crystal & space group & case & theory & remark & result \\
\hline
cubic Co$_{2}$AlSi & Fm$\bar{3}$m & opposite spins on successive (111) layers & PBEsol & - & volumetric mass density 6.708 g/cc; avg. NN distance r$_{NN}$ 2.405 Å \\
Mo4Ir & I4/m & - & r2SCAN & - & volumetric mass density 12.43 g/cc; avg. NN distance r$_{NN}$ 2.660 Å; lattice parameter a 6.936 Å; c-axis lattice parameter 3.200 Å; average distance from the Ir site to its 14 nearest neighbors 2.902 Å \\
trigonal HfTiAsSb & P3m1 & ordered, space group P3m1, 38% unlike pairs & r2SCAN & - & volumetric mass density 8.541 g/cc; avg. NN distance r$_{NN}$ 2.669 Å; lattice parameter a 3.843 Å; c-axis lattice parameter 25.72 Å \\
trigonal CaBeNH & P3m1 & - & HSE06 & - & volumetric mass density 2.610 g/cc; avg. NN distance r$_{NN}$ 1.762 Å; lattice parameter a 3.168 Å; c-axis lattice parameter 4.693 Å; average distance from the N site to its 3 nearest neighbors 1.904 Å \\
tetragonal Ti$_{4}$CrFe$_{3}$ & P4/mmm & - & PBEsol & - & volumetric mass density 6.716 g/cc; avg. NN distance r$_{NN}$ 2.538 Å; lattice parameter a 2.931 Å; c-axis lattice parameter 11.83 Å; average distance from the Fe site to its 8 nearest neighbors 2.538 Å \\
cubic Sr$_{3}$NiO$_{4}$ & Pm$\bar{3}$m & - & HSE06 & not the ground state & volumetric mass density 5.207 g/cc; avg. NN distance r$_{NN}$ 2.486 Å; lattice parameter a 4.972 Å; average distance from the Ni site to its 6 nearest neighbors 2.486 Å \\
orthorhombic Co$_{6}$RuNi & Pmm2 & - & r2SCAN & - & volumetric mass density 9.591 g/cc; avg. NN distance r$_{NN}$ 2.454 Å; lattice parameter a 2.495 Å; cell parameter along the b axis 8.150 Å; c-axis lattice parameter 4.372 Å; average distance from the Ru site to its 12 nearest neighbors 2.531 Å \\
SnGe3Pb6 & Imm2 & - & r2SCAN & - & volumetric mass density 7.467 g/cc; avg. NN distance r$_{NN}$ 2.787 Å; lattice parameter a 4.551 Å; cell parameter along the b axis 4.577 Å; c-axis lattice parameter 33.73 Å; average distance from the Pb site to its 4 nearest neighbors 2.908 Å \\
Hf3SiO8 & I-42m & - & HSE06 & - & volumetric mass density 9.075 g/cc; avg. NN distance r$_{NN}$ 1.879 Å; lattice parameter a 4.935 Å; c-axis lattice parameter 10.39 Å; d$_{avg}$ (Hf site to first-shell neighbours) 2.106 Å \\
C2Cl6Br5SeTa & Cmc21 & - & r²SCAN+D3(BJ) & - & volumetric mass density 3.329 g/cc; avg. NN distance r$_{NN}$ 2.050 Å; lattice parameter a 10.66 Å; cell parameter along the b axis 18.33 Å; c-axis lattice parameter 9.148 Å; d$_{avg}$ (Cl site to first-shell neighbours) 1.771 Å \\
monoclinic Sn$_{3}$TiTe$_{8}$ & C2/m & - & rev-vdW-DF2 & - & volumetric mass density 6.493 g/cc; avg. NN distance r$_{NN}$ 2.905 Å; lattice parameter a 24.80 Å; cell parameter along the b axis 4.050 Å; c-axis lattice parameter 7.454 Å; conventional-cell β 103.3 degrees \\
cubic Cu$_{7}$Cd & Fm$\bar{3}$m & [001] axis strained uniaxially by +0.75% & r2SCAN & - & volumetric mass density 9.180 g/cc; avg. NN distance r$_{NN}$ 2.603 Å; minimum first-shell coordination distance d$_{min}$ of Cd 2.603 Å; distance from Cd to its farthest first-shell neighbor 2.617 Å; avg. transverse strain ε$_{T}$ -0.290 % \\
tetragonal MgCuSTe & P4/mmm & - & PBEsol & - & volumetric mass density 5.302 g/cc; avg. NN distance r$_{NN}$ 2.615 Å; lattice parameter a 3.699 Å; c-axis lattice parameter 5.666 Å; average distance from the Cu site to its 6 nearest neighbors 2.688 Å \\
orthorhombic GeBi$_{2}$S$_{2}$Te$_{2}$ & Pmm2 & - & r2SCAN & - & volumetric mass density 6.119 g/cc; avg. NN distance r$_{NN}$ 2.651 Å; lattice parameter a 5.839 Å; cell parameter along the b axis 6.056 Å; c-axis lattice parameter 12.43 Å; d$_{avg}$ (Bi site to first-shell neighbours) 3.033 Å \\
tetragonal BaNa$_{2}$HfSe$_{4}$ & I$\bar{4}$2m & - & PBEsol & - & volumetric mass density 4.813 g/cc; avg. NN distance r$_{NN}$ 2.693 Å; lattice parameter a 7.534 Å; c-axis lattice parameter 8.239 Å; average distance from the Na site to its 5 nearest neighbors 3.069 Å \\
monoclinic K$_{2}$PbBr$_{4}$ & C2/m & - & HSE06 & - & volumetric mass density 3.851 g/cc; avg. NN distance r$_{NN}$ 3.129 Å; lattice parameter a 15.05 Å; cell parameter along the b axis 4.384 Å; c-axis lattice parameter 9.284 Å; conventional-cell β 121.6 degrees \\